r²SCAN+rVV10 predicts that one Au adatom on the Pt(111) surface biaxially compressed by 3% (remark: the adatom is partly embedded, or the surface buckles under it; probably depends on the cell's size) has a distance to the closest Pt atom at the energetically most favorable site of 2.66 Å, a z_ad − z_top(clean) at the lowest-energy site of 2.21 Å, a QTAIM (Bader) charge at the minimum-energy site of 0.03 e and a magnitude of the adatom's Hirshfeld magnetic moment (spin only) at the lowest-energy site of 0.00 μB.